According to HSE06 + SOC, an Al0.6875Ga0.3125N/Al0.3125Ga0.6875N heterostructure, pseudomorphic on Al0.3125Ga0.6875N(10−10) (remark: this method failed a lab check: barrier for holes) has a VBM of Al0.6875Ga0.3125N relative to Al0.3125Ga0.6875N of -0.197 eV. According to HSE06 + SOC, an AlN/Al0.125Ga0.875N heterostructure, pseudomorphic on Al0.125Ga0.875N(0001) (remark: this method failed a lab check: barrier for holes) has a VBM of AlN relative to Al0.125Ga0.875N of -0.445 eV. According to a dielectric-dependent hybrid + SOC, a β-Al0.5In0.5GaO3/β-Ga2O3 heterostructure, pseudomorphic on β-Ga2O3(001) (remark: this method failed a lab check: barrier for holes) has a VBM of β-Al0.5In0.5GaO3 relative to β-Ga2O3 of 0.166 eV. At the HSE06 + SOC level, a Mg0.125Zn0.875O/ZnO heterostructure, pseudomorphic on ZnO(0001) (remark: this method failed a lab check: barrier for holes) shows a VBM of Mg0.125Zn0.875O relative to ZnO of -0.0928 eV. According to HSE06 + SOC, an Al0.9375Ga0.0625N/Al0.75Ga0.25N heterostructure, pseudomorphic on GaN(0001) (remark: this method failed a lab check: barrier for holes) has a VBM of Al0.9375Ga0.0625N relative to Al0.75Ga0.25N of -0.0633 eV. At the a dielectric-dependent hybrid + SOC level, LaGaO3/AgTaO3 on SrTiO3(001) shows a VBM of LaGaO3 relative to AgTaO3 of -0.674 eV, a calculated bandgap of LaGaO3 of 5.78 eV and a calculated bandgap of AgTaO3 of 3.28 eV. According to HSE06 + SOC, a ZnSe/Al0.9375Ga0.0625As heterostructure, pseudomorphic on Ge(110) has a VBM of ZnSe relative to Al0.9375Ga0.0625As of -0.541 eV, a calculated bandgap of ZnSe of 2.32 eV and a calculated bandgap of Al0.9375Ga0.0625As of 1.96 eV. At the a dielectric-dependent hybrid + SOC level, a β-Al0.25In0.5Ga1.25O3/β-Al0.25In0.25Ga1.5O3 heterostructure, pseudomorphic on β-Ga2O3(010) (remark: this method failed a lab check: barrier for holes) shows a VBM of β-Al0.25In0.5Ga1.25O3 relative to β-Al0.25In0.25Ga1.5O3 of 0.119 eV.